First-principles data

According to r²SCAN, an O atom (bonded to 2 In and 1 Ga; 3.10 Å from the defect) at an O vacancy (charge +2; the missing O was bonded to 1 In, 1 Ga and 1 Zn; nearest metals In at 2.2 Å, Zn at 2.2 Å, Ga at 2.8 Å, Zn at 3.1 Å and In at 3.5 Å) in a-InGaZnO4 at a low density of 5.24 g/cm³ (remark: not checked against measurements; a learned potential made the glass; includes a lasting rearrangement of the glass; without the cell's charged background, about 0.2 eV higher per unit of positive charge; with the core hole its sign may differ) has an initial-state O 1s core-level shift (CLS) from the mean O binding energy in the defect-free film of 0.07 eV and an initial-state O 1s core-level shift (CLS) from the same atom's binding energy in the pristine structure of 0.20 eV.